First-principles data

With r2SCAN, we obtain for a nitrogen dopant on an oxygen site next to hydrogen in an interstitial position in monoclinic ZrO2 (charge 0, at a 3-fold site of O, C1 symmetry, atom: the defect's N, with 1 H, 3 Zr and 2 O as neighbours) an ωE (stiffest axis, all other atoms clamped) of 899 cm-1, a single-atom vibrational frequency along the axis of intermediate stiffness with all other atoms frozen of 695 cm-1 and an Einstein wavenumber along the softest principal axis (all other atoms fixed) of 513 cm-1.
Calculations on a lithium dopant on a zinc site next to hydrogen in an interstitial position in ZnO (charge 0, C3v symmetry, atom: the defect's Li, with 4 O, 1 H and 3 Zn as neighbours) with r2SCAN yield an ωE (stiffest axis, all other atoms clamped) of 538 cm-1, a single-atom vibrational frequency along the axis of intermediate stiffness with all other atoms frozen of 534 cm-1 and an Einstein wavenumber along the softest principal axis (all other atoms fixed) of 379 cm-1.
Calculations on C on Si's site next to P on Si's site in β-Si3N4 [P63/m] (charge 0, C1 symmetry, atom: the defect's C, with 3 N as neighbours) with r2SCAN yield an ωE (stiffest axis, all other atoms clamped) of 912 cm-1, a single-atom vibrational frequency along the axis of intermediate stiffness with all other atoms frozen of 882 cm-1 and an Einstein wavenumber along the softest principal axis (all other atoms fixed) of 393 cm-1.
Calculations on a silicon dopant on an arsenic site next to hydrogen in an interstitial position in GaAs (charge 0, nearly C3v symmetry, atom: the defect's Si, with 1 H and 3 Ga as neighbours) with r2SCAN yield an ωE (stiffest axis, all other atoms clamped) of 395 cm-1, a single-atom vibrational frequency along the axis of intermediate stiffness with all other atoms frozen of 369 cm-1 and an Einstein wavenumber along the softest principal axis (all other atoms fixed) of 368 cm-1.
Calculations on carbon in an interstitial position in Ge (at the measured lattice, charge +1, C2v symmetry, atom: the defect's C, with 3 Ge as neighbours) with r2SCAN yield an ωE (stiffest axis, all other atoms clamped) of 715 cm-1, a single-atom vibrational frequency along the axis of intermediate stiffness with all other atoms frozen of 700 cm-1 and an Einstein wavenumber along the softest principal axis (all other atoms fixed) of 238 cm-1.
Calculations on a fluorine dopant on a carbon site next to a carbon vacancy in 4H-SiC [P63mc, No. 186] (4H polytype, charge +1, Cs symmetry, atom: the defect's F, with 1 Si as neighbours) with RPBE at r2SCAN's lattice yield an ωE (stiffest axis, all other atoms clamped) of 556 cm-1.
With r2SCAN, we obtain for a phosphorus dopant on a silicon site next to a sulfur dopant on an oxygen site in low quartz (SiO2) (charge -1, C1 symmetry, atom: the defect's P, with 3 O as neighbours) (remark: further local modes may be missing) an ωE (stiffest axis, all other atoms clamped) of 533 cm-1, a single-atom vibrational frequency along the axis of intermediate stiffness with all other atoms frozen of 477 cm-1 and an Einstein wavenumber along the softest principal axis (all other atoms fixed) of 453 cm-1.
Calculations on Mg on Hf's site in monoclinic HfO2 [P21/c] (charge 0, C1 symmetry, atom: the defect's O, with 1 O, 2 Hf and 1 Mg as neighbours) with r2SCAN yield an ωE (stiffest axis, all other atoms clamped) of 635 cm-1, a single-atom vibrational frequency along the axis of intermediate stiffness with all other atoms frozen of 546 cm-1 and an Einstein wavenumber along the softest principal axis (all other atoms fixed) of 297 cm-1.